First-principles data

1. monoclinic Ga<sub>2</sub>SnO<sub>3</sub> [P2<sub>1</sub>/m]: r2SCAN+rVV10 density 5.81 g/cm³, energy above competing phases 303 meV/atom, cohesive energy 4.50 eV/atom
2. orthorhombic FeOF [Pnma]: r2SCAN+U density 4.18 g/cm³, energy above competing phases 19 meV/atom [experimental value: FeOF (rutile, P42/mnm): density = 4.56 g/cm³ (X-ray density, X-ray cell)]
3. tetragonal FrMoO<sub>3</sub>F [P4<sub>1</sub>]: r2SCAN+rVV10 density 6.27 g/cm³, energy above competing phases -2 meV/atom
4. trigonal ordered GaSb<sub>0.5</sub>As<sub>1.5</sub> [P-3m1]: r2SCAN+rVV10 density 6.59 g/cm³, energy above competing phases 267 meV/atom, cohesive energy 3.04 eV/atom, states at Fermi level 0.32 per eV per atom
5. rhombohedral DyCrO<sub>3</sub> [R3c]: r2SCAN+U density 7.89 g/cm³, energy above competing phases 58 meV/atom [experimental value: DyCrO3 (Pnma): density = 7850 kg/m³]
6. hexagonal ZrB<sub>3</sub> [P-62m]: DFT (r2SCAN) density 5.54 g/cm³, energy above competing phases 286 meV/atom, cohesive energy 6.58 eV/atom, states at Fermi level 0.32 per eV per atom
7. monoclinic Y<sub>2</sub>IrSe<sub>5</sub> [C2]: r2SCAN+rVV10 density 7.15 g/cm³, energy above competing phases 231 meV/atom, cohesive energy 5.02 eV/atom, states at Fermi level 0.18 per eV per atom
8. trigonal LaAlSiS<sub>5</sub> [P3<sub>1</sub>]: r2SCAN+rVV10 density 3.23 g/cm³, energy above competing phases 71 meV/atom, cohesive energy 4.96 eV/atom
9. orthorhombic Cu<sub>5</sub>Si<sub>2</sub> [Ibam]: DFT (r2SCAN) density 7.32 g/cm³, energy above competing phases 34 meV/atom, cohesive energy 4.15 eV/atom, states at Fermi level 0.27 per eV per atom
10. monoclinic Ti<sub>2</sub>TaVN<sub>6</sub> [C2/m]: DFT (r2SCAN) density 5.27 g/cm³, energy above competing phases 91 meV/atom, cohesive energy 6.39 eV/atom
11. CdSnSb2 [P21/c]: r2SCAN+rVV10 density 6.15 g/cm³, energy above competing phases 118 meV/atom, cohesive energy 2.51 eV/atom, states at Fermi level 0.26 per eV per atom
12. monoclinic Cu<sub>2</sub>MoO<sub>3</sub> [P2<sub>1</sub>]: DFT (r2SCAN) density 5.85 g/cm³, energy above competing phases 51 meV/atom, cohesive energy 4.99 eV/atom, states at Fermi level 0.18 per eV per atom